Within hybrid DFT (HSE06), a vacancy of O next to a vacancy of Zn in wurtzite ZnO (P63mc) (charge +2, spin 1, about Cs symmetry, nucleus: Zn with 4 O at 1.93 to 2.00 Å, 2.0 Å from the atom with the most spin, mean of 2 alike) is found to have a ⁶⁷Zn quadrupolar coupling constant CQ of 15.5 MHz, an asymmetry parameter of the electric-field-gradient (EFG) tensor of 0.42, a N↑ − N↓ in the atom's Voronoi cell of 0.006 electrons, a spin-up minus spin-down s occupation in the atom's PAW sphere of -0.005 electrons, a net p-electron spin within the atom's projector augmented-wave sphere of -0.006 electrons and a d-projected spin magnetization within the atom's PAW sphere of 0.017 electrons.